Computed values

[HSE06@PBE] wurtzite aluminum nitride (10-10) surface [No. 186], 13.5 Å thick: CBM depth below vacuum = 2.5 eV; vs experiment: AlN (wurtzite, P63mc): electron affinity = 1.9 eV (298 K)